Compound & Symmetry & Theory & Remark & Result \\
\hline
RbBe2F5 & C2, monoclinic & r2SCAN & signs depend on the cell's orientation & second harmonic generation (SHG) coefficient d16 0.08 pm/V; second harmonic generation (SHG) coefficient d22 0.06 pm/V; second harmonic generation (SHG) coefficient d23 -0.05 pm/V; second harmonic generation (SHG) coefficient d14 0.02 pm/V \\
Ba(NH3)2(BH4)2 & Pnc2 & r2SCAN & signs depend on the cell's orientation & second harmonic generation (SHG) coefficient d33 -0.17 pm/V; second harmonic generation (SHG) coefficient d31 -0.12 pm/V; second harmonic generation (SHG) coefficient d32 -0.06 pm/V \\